First-principles data

According to r²SCAN, V-substituted InGaZnO₄ (R3m, 11.1% of the Ga sublattice, 1.4×10²¹ cm⁻³) (ordered uncharged dopants of point symmetry m, crystal with separate gallium and zinc layers, r2SCAN-optimized lattice of the undoped material, spin-orbit effects ignored) (remark: not checked against measurements; another form is close in energy, and other methods may prefer it) has a computed ΔEg on doping (host-like band edges) of 0.084 eV.

According to ωB97M-V//r2SCAN+rVV10, H2O2 adsorbed on bare rutile SnO2(110) (coverage 0.78 per nm², reacted: split into O2H (on Sn) and H (on O), 1 O-H bond opened) (remark: depends on the slab's thickness; other products may be lower) has an energy of reactive adsorption from the gas phase, negative for exothermic adsorption of -2.26 eV.

According to r²SCAN, the Cl-C pair (Cl_O–C_Al) in alpha-alumina (charge +1, C1 symmetry, atom: the defect's C, with 3 O as neighbours) has an on-site force constant along the stiffest axis (all other atoms fixed) of 44.3 eV/Å², a middle eigenvalue of the on-site force-constant matrix with all other atoms held fixed of 32.8 eV/Å² and an on-site force constant along the softest direction (all other atoms fixed) of 23.9 eV/Å².

At the PBEsol (partly with r2SCAN force constants) + T-matrix and Boltzmann transport level, Rh on Ge's site in zinc-blende GeSi [F-43m] (ordered model, neutral, 1 unpaired electron, 1e20 defects/cm³) (remark: the same calculation in r2SCAN missed its lab check; leaves out scattering by the defect's spin or reorientation; rough, as its electronic state depends on the k-points; the real, disordered material conducts heat much less well) shows a lattice thermal conductivity κL at room temperature in the mass-only approximation for defect scattering of 88.2 W/(m K) and a lattice thermal conductivity κL at room temperature including only the force-constant perturbation of the defect of 33.4 W/(m K).

At the r2SCAN+rVV10 level, the band of the symmetric C-H stretch of CH3 bonded to C (2 modes per cell) at the reacting site after the step O-H* + GaEt3 → O-GaEt2* + C2H6 on hydroxylated monoclinic HfO2(-111), with 2.3 terminal OH and 2.3 bridging OH per nm² (1.3 nm² cell) (remark: such values missed their lab check in r2SCAN+rVV10; the product may have lower forms) shows a minimum harmonic wavenumber among the band's modes of 2961 cm^-1, a maximum harmonic wavenumber among the band's modes of 2993 cm^-1, a harmonic vibrational wavenumber for light polarised along the surface normal of 2962 cm^-1 and a harmonic vibrational frequency (E ∥ surface) of 2974 cm^-1.

At the HSE06 on r2SCAN geometries level, an In atom (bonded to 4 O and 1 H; to 5 O without the defect; 2.27 Å from the defect) at an O vacancy holding one H (charge +1; as H on metal; the missing O was bonded to 2 In and 2 Zn; nearest metals Zn at 1.9 Å, In at 2.2 Å, In at 2.3 Å, Zn at 2.7 Å and In at 3.8 Å) in amorphous ternary oxide containing indium and zinc in a mole ratio of 5 to 1 (remark: such values missed their lab check, which had only other elements; a learned potential made the glass) shows a ¹¹⁵In quadrupolar coupling constant C_Q of 157 MHz.

According to HSE06 ΔSCF, a Ge atom (bonded to 3 Ge at 2.48 to 2.50 Å; 0.0 Å from the defect's centre; 0.5 Å into the Ge from the interface) at a Ge dangling bond (backed by three Ge) (charge -1; 0.5 Å into the Ge from the interface) in a stack of GeO₂/Ge(111) interface (remark: atoms' shifts narrowly missed their lab check; one small model of the interface) has a Ge 2p core-level binding-energy shift ΔEB from the average peak position inside the pristine germanium of -1.17 eV.

According to PBEsol on HSE06 geometries, the Ti-Si pair (Ti_Ga–Si_Ga) in β-gallium oxide [C2/m] (charge +1, spin 1/2, on the Ga site with 4 O at a mean 1.84 Å and the Ga site with 6 O at a mean 2.00 Å, about Cs symmetry, nucleus: Ti with 6 O at 1.96 to 2.14 Å, part of the defect and with the most spin) (remark: transition-metal guests' couplings missed their lab check; much of the isotropic part may be the PAW potential's error; the orbital term is left out, and may be large) has an isotropic part of the ⁴⁷Ti hyperfine tensor of 17.8 MHz.

According to B3LYP-D4/C-PCM, aqueous-phase acidic hydrolysis of the silicon–nitrogen bond by H₃O⁺ in silicon nitride modeled as the Si(OH)₃-NHSiH₃ cluster (extra explicit waters: 6, etchant: 1 M, mechanism: associative) (remark: this method missed its lab check; ωB97M-V's Si-N barriers are far below those from measured etch rates) has a Gibbs free energy increase at 25 °C between the two points that define the ωB97M-V barrier of 41.1 kJ/mol.

According to HSE, the Cu-Zr pair (Cuᵢ–Zr_Si) in low quartz (silica) (charge 0, spin 1/2, about C1 symmetry, nucleus: O with 1 Si at 1.59 Å and 1 Zr at 1.94 Å, 4.05 Å from the atom with the most spin) (remark: this charge is never the stable one) has a smallest-magnitude principal value of the ¹⁷O hyperfine tensor of -12.5 MHz, a ¹⁷O A-tensor eigenvalue of intermediate magnitude of -12.8 MHz, a ¹⁷O HFC principal value Aii (greatest in magnitude) of -15.1 MHz and a core contribution to the ¹⁷O Fermi contact term of -0.10 MHz.

According to HSE06 on r2SCAN geometries, the 4H polytype of SiC (P6₃mc) with titanium substituted for 2.78% of its carbon atoms (1.3×10²¹ dopants per cm³) (uncharged dopants in a regular array, each on a quasi-cubic site next to 4 silicon atoms, r2SCAN lattice as before doping, mirror-only site symmetry, SOC ignored) (remark: not checked against measurements) has a computed mean energy of the second-lowest Ti d level in the gap (above the valence band edge) of 1.97 eV, a computed bottom of the second-lowest Ti d level in the gap (above the valence band edge) of 1.78 eV, a computed top of the second-lowest Ti d level in the gap (above the valence band edge) of 2.04 eV, a filling of the second-lowest Ti d level in the gap of 100 % and a share on Ti of the second-lowest Ti d level in the gap of 48 %.

According to optB86b-vdW on r2SCAN geometries, Be diffusion via vacancies in purple plague [Fm3̄m] (substitutional on the Al site, paired with V_Al) (remark: not checked against measurements; activation energies built on it missed their lab check) has an Em (3D) of 1.14 eV and a highest transition-state energy among the impurity hops, referenced to the ground-state impurity–vacancy complex of 1.14 eV.

According to RPBE at r2SCAN's lattice, B on Ga's site next to interstitial H in zinc-blende GaAs [F-43m] (charge -1, C3v symmetry, local vibrational mode: the 2nd highest of 4, a bend or wag of H across its bond to B, 2-fold degenerate) has a harmonic frequency calculated in the 64-atom host supercell with one k-point of 973 cm^-1.

According to r2SCAN ΔSCF, an In atom (neighbours O at 2.04, 2.15, 2.25, 2.25 and 2.44 Å; H at 1.77 Å; nearest metal Ga at 3.29 Å; 1.77 Å from the defect) at interstitial H (charge -1; as H on metal; nearest metals In at 1.8 Å, Ga at 2.5 Å, Ga at 2.8 Å, Ga at 2.9 Å and Ga at 3.0 Å) in amorphous ternary oxide containing indium and gallium in a mole ratio of 2 to 1 (remark: not checked against measurements; a learned potential made the glass; usually not the lowest form at this charge; includes a lasting rearrangement of the glass; without the cell's charged background, about 0.2 eV higher per unit of positive charge) has a ΔBE(In 3d) relative to the In mean in the defect-free film of -0.17 eV.

According to GGA-PBEsol, perovskite CaTiO₃ with 1 In_Ti and 1 Nb_Ti substitutions in 8 formula units (stress-free P1 cell, most stable ordering found, pseudocubic frame with a ≤ b ≤ c) (remark: not checked against measurements) has a length of lattice vector a of 3.831 Å, a b-axis length of 3.853 Å, a c-axis lattice constant of 3.862 Å, a V per formula unit of 56.98 Å^3, a ⟨B–X–B⟩ angle (B = octahedral cation, X = bridging anion) of 151.2 deg and a maximum deviation from 90° of the angles between lattice vectors of 1.4 deg.

At the harmonic transition-state theory on RPBE//rev-vdW-DF2 level, SiH₃N(CH₃)₂* → SiH₂N(CH₃)₂* + H* on Br-precovered, Si-terminated tetragonal MoSi₂(112) (6.5 Br/nm²) (periodic surface cell of 1.24 square nanometres) (remark: the layer has a lower arrangement that the search missed; the surface itself rearranges; may be too fast, as any rise to the separated fragments isn't counted) shows a log10(reaction probability per collision from the gas) at 300 °C, site blocking by the layer ignored of -22.3.